HSE06 on r2SCAN geometries predicts that an O atom (bonded to 1 Ga and 2 Zn; 3.94 Å from the defect) at an O vacancy (charge +2; the missing O was bonded to 1 In, 1 Ga and 1 Zn; nearest metals Zn at 2.5 Å, In at 2.8 Å, Ga at 2.9 Å, Ga at 3.2 Å and Zn at 3.3 Å) in amorphous indium gallium zinc oxide with an atomic ratio of In:Ga:Zn = 1:2:1 (remark: such values missed their lab check; a learned potential made the glass) has a ¹⁷O quadrupole coupling constant (C_Q) of 5.25 MHz.

LAK on r2SCAN geometries gives an O atom (bonded to 1 In and 3 Zn; 2.90 Å from the defect) (the lower in coupling of 2 such) at an O vacancy holding two H (charge +2; as one H on metal and a hydroxyl; the missing O was bonded to 1 In and 3 Zn; nearest metals Zn at 1.9 Å, Zn at 2.0 Å, In at 2.2 Å, Zn at 2.2 Å and Zn at 2.8 Å) in a-InZnO (In:Zn = 1:2) (remark: such values missed their lab check; a learned potential made the glass; the sign means little, as η is near 1) a ¹⁷O quadrupole coupling constant (C_Q) of 1.45 MHz.

r2SCAN predicts that an O atom (bonded to 1 In, 1 Ga and 1 Zn; 3.43 Å from the defect) at an O vacancy with one H 2.0 Å away (charge -1; as H on metal; the missing O was bonded to 1 In and 2 Ga; the metals nearest to the vacant site are In at 1.5 Å, Ga at 2.0 Å, Ga at 2.6 Å, Zn at 3.3 Å and Ga at 3.4 Å) in amorphous indium gallium zinc oxide with an atomic ratio of In:Ga:Zn = 2:3:1 (remark: such values missed their lab check; a learned potential made the glass; it may ionize in a larger cell; metals trap two of the electrons, and in HSE06 such forms are almost never as stable as charge +1) has a ¹⁷O quadrupole coupling constant (C_Q) of 5.37 MHz and an EFG asymmetry parameter η of 0.25.

LAK on r2SCAN geometries predicts that an O atom (bonded to 1 Ga and 3 Zn at 1.85 to 2.24 Å) in amorphous Ga-Zn oxide (Ga:Zn = 1:5) (defect-free, quenched sample 3) (remark: such values missed their lab check; a learned potential made the glass) has a ¹⁷O quadrupole coupling constant (C_Q) of 3.26 MHz.

r2SCAN predicts that an O atom (bonded to 1 Ga and 2 Zn; 2.80 Å from the defect) at interstitial H (charge -1; as a hydroxyl; nearest metals Zn at 2.3 Å, Zn at 2.4 Å, Zn at 2.6 Å, Zn at 2.7 Å and Ga at 3.0 Å) in amorphous Ga-Zn oxide (Ga:Zn = 1:2) (remark: such values missed their lab check; a learned potential made the glass; metals trap two of the electrons, and in HSE06 such forms are almost never as stable as charge +1; includes a lasting rearrangement of the glass) has a ¹⁷O quadrupole coupling constant (C_Q) of 5.70 MHz and an EFG asymmetry parameter η of 0.50.

r2SCAN gives an O atom (bonded to 3 In and 1 Zn; 3.51 Å from the defect) at interstitial H (charge -1; as a hydroxyl; nearest metals In at 2.4 Å, In at 2.5 Å, Zn at 2.6 Å, In at 2.7 Å and In at 2.8 Å) in a-InZnO (In:Zn = 2:1) (remark: such values missed their lab check; a learned potential made the glass; it may ionize in a larger cell; metals trap two of the electrons, and in HSE06 such forms are almost never as stable as charge +1; includes a lasting rearrangement of the glass) a ¹⁷O quadrupole coupling constant (C_Q) of 1.36 MHz and an EFG asymmetry parameter η of 0.68.

LAK on r2SCAN geometries gives an O atom (bonded to 3 Ga; 2.63 Å from the defect) at interstitial H (charge -1; as H on metal; nearest metals Ga at 1.5 Å, Ga at 2.4 Å, Ga at 2.6 Å, Ga at 3.0 Å and Ga at 3.1 Å) in a-GaZnO (Ga:Zn = 5:1) (remark: such values missed their lab check; a learned potential made the glass; usually not the lowest form at this charge) a ¹⁷O quadrupole coupling constant (C_Q) of 5.58 MHz.

HSE06 on r2SCAN geometries predicts that an O atom (bonded to 2 In and 1 Zn; 1.87 Å from the defect) at interstitial H (charge -1; as a hydroxyl; nearest metals Zn at 2.3 Å, Zn at 2.6 Å, In at 2.7 Å, In at 2.9 Å and In at 2.9 Å) in amorphous indium gallium zinc oxide with an atomic ratio of In:Ga:Zn = 5:1:6 (remark: such values missed their lab check; a learned potential made the glass; it may ionize in a larger cell; metals trap two of the electrons, and in HSE06 such forms are almost never as stable as charge +1; includes a lasting rearrangement of the glass) has a ¹⁷O quadrupole coupling constant (C_Q) of 4.25 MHz.

LAK on r2SCAN geometries gives an O atom (bonded to 1 In and 3 Zn; 2.49 Å from the defect) at an O vacancy holding two H (charge 0; as two H on metals; the missing O was bonded to 3 In and 1 Zn; nearest metals In at 2.0 Å, Zn at 2.3 Å, In at 2.5 Å, In at 2.5 Å and Zn at 2.6 Å) in amorphous indium gallium zinc oxide with an atomic ratio of In:Ga:Zn = 2:1:3 (remark: such values missed their lab check; a learned potential made the glass) a ¹⁷O quadrupole coupling constant (C_Q) of -2.83 MHz.

LAK on r2SCAN geometries predicts that an O atom (bonded to 3 Ga at 1.82 to 1.93 Å) (the 3rd highest in coupling of 3 such) in amorphous Ga2O3 (defect-free, quenched sample 5) (remark: such values missed their lab check; a learned potential made the glass) has a ¹⁷O quadrupole coupling constant (C_Q) of 4.23 MHz.

r2SCAN gives an O atom (bonded to 3 Ga; 2.52 Å from the defect) at an O vacancy holding one H (charge +1; as H on metal; the missing O was bonded to 1 In and 2 Ga; nearest metals Ga at 2.0 Å, In at 2.1 Å, Ga at 2.2 Å, Ga at 3.1 Å and In at 3.6 Å) in amorphous indium gallium zinc oxide with an atomic ratio of In:Ga:Zn = 1:4:1 (remark: such values missed their lab check; a learned potential made the glass) a ¹⁷O quadrupole coupling constant (C_Q) of 5.41 MHz and an EFG asymmetry parameter η of 0.70.

r2SCAN with semicore states gives an O atom (bonded to 3 In at 2.05 to 2.16 Å) in amorphous indium gallium zinc oxide with an atomic ratio of In:Ga:Zn = 10:1:1 (sample 5, generated by quenching, no defect introduced) (remark: such values missed their lab check; a learned potential made the glass) a ¹⁷O quadrupole coupling constant (C_Q) of 4.78 MHz.

HSE06 on r2SCAN geometries predicts that an O atom (bonded to 3 In; 2.44 Å from the defect) at an O vacancy holding one H (charge -1; as H on metal; the missing O was bonded to 4 In; nearest metals In at 1.8 Å, In at 1.9 Å, In at 2.1 Å, In at 2.8 Å and Ga at 3.7 Å) in amorphous indium gallium zinc oxide with an atomic ratio of In:Ga:Zn = 5:1:3 (remark: such values missed their lab check; a learned potential made the glass; it may ionize in a larger cell; metals trap two of the electrons, and in HSE06 such forms are almost never as stable as charge +1) has a ¹⁷O quadrupole coupling constant (C_Q) of 5.40 MHz.

LAK on r2SCAN geometries predicts that an O atom (bonded to 1 In, 1 Ga and 1 Zn; 2.65 Å from the defect) at an O vacancy with one H 2.3 Å away (charge -1; as H on metal; the missing O was bonded to 2 In and 1 Zn; the metals nearest to the vacant site are In at 1.6 Å, In at 1.8 Å, Zn at 2.3 Å, Zn at 2.8 Å and Zn at 3.3 Å) in amorphous indium gallium zinc oxide with an atomic ratio of In:Ga:Zn = 2:1:2 (remark: such values missed their lab check; a learned potential made the glass; metals trap two of the electrons, and in HSE06 such forms are almost never as stable as charge +1) has a ¹⁷O quadrupole coupling constant (C_Q) of 4.07 MHz.

r2SCAN predicts that an O atom (bonded to 4 Zn; 2.96 Å from the defect) at interstitial H (charge +1; as a hydroxyl; nearest metals Zn at 2.3 Å, Zn at 2.5 Å, In at 2.8 Å, In at 2.8 Å and In at 3.0 Å) in a-InZnO (In:Zn = 1:3) (remark: such values missed their lab check; a learned potential made the glass; includes a lasting rearrangement of the glass) has a ¹⁷O quadrupole coupling constant (C_Q) of -2.66 MHz and an EFG asymmetry parameter η of 0.71.

LAK on r2SCAN geometries predicts that an O atom (bonded to 4 In at 2.05 to 2.53 Å) in amorphous In-Ga-Zn oxide (In:Ga:Zn = 3:1:1) (defect-free, quenched sample 7) (remark: such values missed their lab check; a learned potential made the glass) has a ¹⁷O quadrupole coupling constant (C_Q) of -2.15 MHz.